Within r²SCAN, a Ga₃Ni₇Zn₂(110) slab (Fmmm, No. 69) (non-spin-polarized) is found to have an E_vac − E_F of 4.89 eV.
I-Cu₂Se₄W was studied in AMSET without the carriers' screening of phonons (r2SCAN's bands fitted to HSE06's, with spin-orbit coupling), where its electron mobility at 600 K (AMSET) equals 11 cm² V⁻¹ s⁻¹, its peak n-type thermoelectric power factor S²σ at 600 K from AMSET equals 14.7 μW/(cm K²), its Seebeck coefficient calculated with AMSET at 600 K and an electron concentration of 10¹⁹ cm⁻³ equals -559 uV/K, its ZT at optimal n-type doping (T = 600 K, assumed κ_L) equals 0.63, its AMSET electron mobility along the second-best axis at 600 K equals 11 cm² V⁻¹ s⁻¹ and its polar optical phonon scattering rate of electrons in the pure crystal at 600 K equals 41.4 per ps.